Task: estimate the r²SCAN result for titanium substituting for calcium (TiCa) in Ca2PdIn8 (P4/mmm, tetragonal) (25% Ti).
Answer: density of states within about 0.4 eV of the Fermi level 0.402 states/eV per atom

Q: What does LDA give for Ba2PtSi (Amm2)?
A: The density of states within about 0.4 eV of the Fermi level is 0.608 states/eV per atom.

Q: What does TPSS give for PtAuBi2 (R-3m)?
A: The density of states within about 0.4 eV of the Fermi level is 0.419 states/eV per atom.

Task: estimate the r²SCAN result for a neutral tungsten vacancy defect (VW) (site 3 of 3) in NbW3SSe7 (Pm, monoclinic) (24-atom cell).
Answer: density of states within about 0.4 eV of the Fermi level 0.396 states/eV per atom

Q: What does MS-B86bl give for Ni substituting for Ru (next to 3 La and 6 Mg) in MgLaRu (P31m) (1 in 9)?
A: The density of states within about 0.4 eV of the Fermi level is 0.569 states/eV per atom.

Q: What does HISS give for a neutral yttrium vacancy defect (VY) in Mg3Y3PdAuCu (P3, trigonal) (27-atom cell) (remark: doubtful: the average over energy may be far from the value at the Fermi level itself, and can even change the other way)?
A: The density of states within about 0.4 eV of the Fermi level is 0.604 states/eV per atom.

Q: What does r²SCAN give for zinc substituting for iron (ZnFe) (next to 4 B, 8 Co, 1 Fe and 2 Ni) in Fe3Co4NiB4 (Cmm2, orthorhombic) (1 in 9)?
A: The density of states within about 0.4 eV of the Fermi level is 0.548 states/eV per atom, the spin polarisation near the Fermi level is -53.71 %, the net spin moment of the cell is 34.9 μB and the largest spin moment on one atom is 2.625 μB.

Q: What does HSE06 give for neutral interstitial oxygen (O(i)) in IrGaO4 (I41md, tetragonal) (24-atom cell) (remark: doubtful: the average over energy may be far from the value at the Fermi level itself, and can even change the other way)?
A: The density of states within about 0.4 eV of the Fermi level is 0.232 states/eV per atom.